At the DFT (LDA) level, Pb2HgSn3S6 (C2/m) (remark: doubtful: it includes the strain energy of another functional's geometry) shows a formation energy of -0.48 eV/atom. At the SevenNet-l3i5 (machine-learned potential) level, MgCd3S2Se2 (R-3m) shows a formation energy of -0.69 eV/atom. At the DFT-r2SCAN level, KCoBr3 (P63/mmc) (spins ferromagnetic) shows a largest spin moment on one atom of 2.575 μB. At the rVV10 level, CdSbI (P21/m) shows a volume of 39.4 Å³/atom. At the DFT-HSE06 level, BaCuSO (Pmmm) (uniaxially strained by +0.75% along [001]) shows a density of states within about 0.2 eV of the Fermi level of 0.213 states/eV per atom, a mean Fermi velocity of 6.976 10⁵ m/s, an energy relative to the unstrained cell of 0.160 meV/atom and a uniaxial stress, positive in tension of 0.358 GPa. According to DFT-PBEsol, SrCaMg2Cu4 (P4/mmm) (uniaxially strained by +1% along [100]) has a volume of 19.3 Å³/atom. At the DFT (LDA) level, Mg4ZnCdSe6 (C2) (remark: doubtful: it includes the strain energy of another functional's geometry) shows a formation energy of -0.98 eV/atom. According to HSE06@PBE, a sheet of Al2SeS has a computed smallest direct gap of 3.464 eV. At the SevenNet-l3i5 (machine-learned potential) level, AgSbTe (Pnma) (remark: without LO-TO splitting) shows a highest zone-center phonon frequency of 164 cm-1. At the SOGGA11 level, B2NP (Pmn21) shows a bulk modulus of 237 GPa. At the SCAN level, Al2SSe2 (I41md) (at 2 GPa) shows an onset of strong absorption (10 per μm) of 4.571 eV, a reflectance at 589 nm of 15.91 %, a refractive index at 589 nm of 2.327, an extinction coefficient at 589 nm of 0.000, a refractive index at 193 nm of 2.812 and an extinction coefficient at 193 nm of 2.016. At the LDA (VWN) level, HfSnS2Te2 (P-3m1) shows a density of states within about 0.2 eV of the Fermi level of 0.213 states/eV per atom. At the LAK level, Ir7Pt (Fmm2) shows a density of states within about 0.2 eV of the Fermi level of 1.187 states/eV per atom. At the EAM (force field) level, Co5Cu7 (Cmmm) (remark: without LO-TO splitting) shows a highest zone-center phonon frequency of 297 cm-1. At the rev-vdW-DF2 level, CuZrF6 (I4/m) shows a formation energy of -2.95 eV/atom. According to AM05, Ta3Sc2S6 (R32) has a density of states within about 0.4 eV of the Fermi level of 0.607 states/eV per atom.